Computed values

LAK on r²SCAN geometries predicts that an O atom (bonded to 4 In; 3.85 Å from the defect) at interstitial H (charge -1; as a hydroxyl; nearest metals In at 2.4 Å, In at 2.7 Å, In at 2.7 Å, In at 3.3 Å and In at 3.4 Å) in amorphous indium-zinc oxide (2:1 In:Zn) (remark: such values missed their lab check; a learned potential made the glass; it may ionize in a larger cell; metals trap two of the electrons, and in HSE06 such forms are almost never as stable as charge +1) has a ¹⁷O quadrupolar coupling constant C_Q of 2.81 MHz.
RPBE on r²SCAN geometries predicts that vacancy-mediated migration of Hf in TiN (space group Fm3̄m) (on Ti's site, paired with a vacancy of Ti) (remark: the same calculation in r2SCAN missed its lab check) has an extrinsic diffusion activation energy (fixed vacancy concentration) of 4.24 eV.
r²SCAN gives an O atom (bonded to 3 Ga; 2.69 Å from the defect) at an O vacancy with one H 3.4 Å away (charge -1; as H on metal; the missing O was bonded to 2 Ga and 2 Zn; the metals nearest to the vacant site are Zn at 1.3 Å, Zn at 1.6 Å, Ga at 2.3 Å, In at 2.8 Å and Ga at 3.2 Å) in amorphous InGaZnO₄ generated with a cooling rate of 3 K/ps (remark: not checked against measurements; a learned potential made the glass; it may ionize in a larger cell; metals trap two of the electrons, and in HSE06 such forms are almost never as stable as charge +1; without the cell's charged background, about 0.2 eV higher per unit of positive charge; with the core hole its sign may differ) an O 1s binding energy shift in the initial-state approximation, relative to the O mean in the pristine film of 0.62 eV and an O 1s binding energy shift in the initial-state approximation, relative to the same atom without the defect of -0.09 eV.
RPBE on r²SCAN geometries gives an extra Sn atom in amorphous Ta4N (relaxed from the largest voids, mean over sites) (remark: the same calculation in r2SCAN missed its lab check; a learned potential made the glass; single hops understate the barrier to diffusion) a min Em (single hop) of 2.11 eV and a transition-state solution energy for the easiest hop, relative to bulk tin of 2.37 eV.
r²SCAN on HSE06 geometries predicts that Be on B's site next to Be on B's site in BN (space group F-43m) (charge -1, spin 1/2, about C2v symmetry, nucleus: B with 4 N at 1.53 to 1.57 Å, 2.95 Å from the atom with the most spin, mean of 4 alike) (remark: in a test radical the isotropic part was over 25% off the all-electron value) has an a_iso(¹¹B) of -6.27 MHz and a ¹¹B anisotropic hyperfine constant b (A∥ = a + 2b) of 0.50 MHz.
harmonic transition-state theory on r²SCAN+rVV10//rev-vdW-DF2 gives HCOOH* → CHOH* + O* on Ru(101̄5) precovered with 1.2 dmbd nm⁻² (1.69 nm² cell, dmbd: 2,3-dimethylbutadiene) (remark: the same calculation in rev-vdW-DF2 missed its lab check on clean surfaces' barriers) a log10 of the reverse rate constant in s⁻¹ at 300 °C, per site at unit coverages of -1.5.
r²SCAN predicts that O vacancy with added H near the amorphous ZrO₂/amorphous Al₂O₃ interface (0.6 Å into the amorphous ZrO2 from interface 1) (remark: one site in one model; the passivant doesn't stay bonded at the defect; a nearby site is lower; a lower state of another sort isn't counted; includes a wider rearrangement of the stack; its depth differs with its charge; the same calculation in HSE06 missed its lab check) has an ε(+3/+1) − E_VBM, a-ZrO₂ of 2.13 eV.
r²SCAN predicts that a free-standing 0.48 nm diameter [100] nanowire of OsAl (space group Pm-3m) (4 atoms per repeat, as Al2Os2) has a proportion of bulk bonds up to 3.12 Å long missing from the unrelaxed as-cut structure of 50 % and a fraction of undercoordinated atoms in the ideal bulk-cut structure of 100 %.
r²SCAN+rVV10//rev-vdW-DF2 gives gaseous La2(C4H14NSi2)6 in the saturated vapor over solid La2(C4H14NSi2)6 (C4H14NSi2 has SMILES C[SiH](C)[N-][SiH](C)C) (molecular crystal, space group P-1, 2 formula units per primitive cell) (remark: the same calculation in rev-vdW-DF2 missed its lab check on differences between like compounds; melting and decomposition are ignored) a yi at T_sat(1 Torr) of 1.6e-05.
r²SCAN+rVV10 predicts that a free-standing (100) film of 6 cation layers cut from antipolar orthorhombic (Pbca) Hf0.5Zr0.5O2 (indexed on a 10.0 × 5.2 × 5.1 Å cell, Hf and Zr in alternate planes, with 1 NH3 taken up on each face per 27 Å² cell) (remark: not checked against measurements) has a d_1,2 (cation layers numbered from the surface, mean of both surfaces) of 2.271 Å, a d_2,3 (cation layers numbered from the surface, mean of both surfaces) of 2.702 Å and a d_3,4 (cation layers numbered from the surface, mean of both surfaces) of 2.309 Å.
B2GP-PLYP-D3(BJ)//ωB97X-D3(BJ) gives the gas-phase dissociative electron attachment e⁻ + V(NtBu)F3 → V(NtBu)F2⁻ + F (remark: not checked against measurements) a reaction threshold energy from thermochemistry at 0 K of 4.14 eV.
rev-vdW-DF2 gives free-standing GaS monolayer with Si at the S site a stable charge state at midgap Fermi level of 0.00 e.